First-principles data

r2SCAN meta-GGA predicts that Zn-Ta co-doped wurtzite AlN with 8.33% Zn and 4.17% Ta on the cation sites (zero external stress, single Al₄₂Zn₄Ta₂N₄₈ SQS cell, lowest-lying free (unconstrained) switching path found, 48-f.u. cell) (remark: not checked against measurements) has a switching barrier of 83.0 meV per formula unit. PBE0-D3(BJ) predicts that gaseous LaCl3(NMe3) has a dipole moment of 4.28 D, a HOMO energy of -8.41 eV, a calculated HOMO-LUMO gap of 7.33 eV, a zero-point energy of 329.0 kJ/mol, a standard entropy at 298 K of 478 J/(mol K) and a harmonic wavenumber of the strongest infrared band of 305 cm-1. r²SCAN+rVV10 predicts that the reaction N2H4(g) → N2H3* + H* (dissociative adsorption; N2H3 goes to the Ga atom and H to the N atom) at two bonded surface atoms (bare Ga and bare N) on GaN(11-20) (clean surface) (1.14 nm² supercell) has a length of the new N-Ga bond in the product of 1.95 Å and a length of the new H-N bond in the product of 1.02 Å. HSE06 on r²SCAN+rVV10 geometries gives antipolar orthorhombic (Pbca) HfO2 with In on 3.12% of the cation sites and Ta on 3.12% of the cation sites (stress-free, one quasi-random Hf30InTaO64 cell) (remark: not checked against measurements) a calculated band gap (counting any defect levels) of 5.43 eV. rev-vdW-DF2 predicts that H elimination from cyclo[C(CH₃)CH₂CH₂CH₂CH]* to give cyclo[C(CH₃)CH₂CH₂CHCH]* + H* on the Si-terminated (011) face of PtSi (b < a < c) (remark: not checked against measurements) has a reaction energy (each species adsorbed separately) of -0.11 eV. r²SCAN+rVV10 gives an unsupported 5-cation-layer (111) slab cleaved from ferroelectric o-Hf₀.₅Zr₀.₅O₂ (Pca21) (polar axis c, Hf and Zr in alternate planes, at +1.5% biaxial strain, with 1 × (OH⁻ added on the positive face and H⁺ added on the negative face) per 47 Å² cell) (remark: not checked against measurements) a polar displacement in the film's middle as a share of the bulk's (along the bulk's direction) of 106 %, a polar displacement of the cations relative to the anions in the film's middle (in-plane magnitude) of 0.236 Å and a polar displacement of the cations relative to the anions in the film's middle (toward the positive face) of 0.168 Å. transition-state theory on HSE06-D3(BJ)//r²SCAN+rVV10 gives MoO2Cl2 adsorbed on a full inhibitor layer of hexafluoroacetylacetone (enol) (bound by Hhfac + NH2* → C5HO2F6* + NH3; 1.7 per nm²) on amorphous Si₃N₄ surface with 4.3 NH₂ nm⁻² and 4.3 NH nm⁻² (in-plane cell area 1.16 nm², pressure of the gas 10 Pa) (remark: not checked against measurements; one patch of a glass that a learned potential made; the slab has a lower form; with estimated vibrations) a log10 of the equilibrium fractional coverage by the intact molecule, ignoring reactions (400 °C) of -10.0. ωB97M-V/SMD//B3LYP-D4 with no outer waters predicts that the aqueous conversion of [Ru(SO4)(OH)(H2O)4] (octahedral, doublet, ligand bound by 1 sulfuryl O) to [Ru(SO4)(OH)(H2O)3] (octahedral, doublet, ligand bound by 2 sulfuryl O) (balanced by liquid water; ligand, in any protonation state: sulfate) (remark: not checked against measurements) has a standard Gibbs energy change at 25 °C of 11.0 kJ/mol.